DFT results

When Y₂Ni₈InSnAl₄ [C2/m, no. 12] is calculated with r2SCAN meta-GGA, the bulk modulus B is 91 GPa.
When Sc₆O₄N [C2, no. 5] is calculated with SevenNet-l3i5 (machine-learned potential), the bulk modulus B is 157 GPa.
When SrCl₄ [P1̄, no. 2] is calculated with MACE-MPA-0 (machine-learned potential), the bulk modulus B is 15 GPa.
We ran MACE-MPA-0 (machine-learned potential) on Zr₂Zn₃ [P4/mbm, no. 127] (remark: doubtful: the cell is unstable against strain in DFT) and found that its bulk modulus B is 94 GPa.
We ran MACE-MPA-0 (machine-learned potential) on ScRuCoP₂ [I4̄m2, no. 119] and found that its bulk modulus B is 167 GPa.
We ran rVV10 on ordered MoS₀.₅Te₁.₂₅Se₀.₂₅ [Pm, no. 6] and found that its bulk modulus B is 43 GPa.
When MgCoAs [Pnma, no. 62] is calculated with PET-OMat-S (machine-learned potential), the bulk modulus B is 108 GPa.
We ran DFT (PBEsol) on Li₂YLuS₄ [I4̄m2, no. 119] and found that its bulk modulus B is 61 GPa.
We ran DFT (PBEsol) on MgTiAuAg [F4̄3m, no. 216] and found that its bulk modulus B is 118 GPa.
We ran DFT (PBEsol) on CaCuBi [Pnma, no. 62] and found that its bulk modulus B is 55 GPa.
When Hf₃Zr₂MnGaSb₂ [Amm2, no. 38] is calculated with r2SCAN meta-GGA, the bulk modulus B is 107 GPa.
When CsLi₂BiBr₆ [R3̄, no. 148] is calculated with PET-OMat-S+D3(BJ) (machine-learned potential), the bulk modulus B is 13 GPa.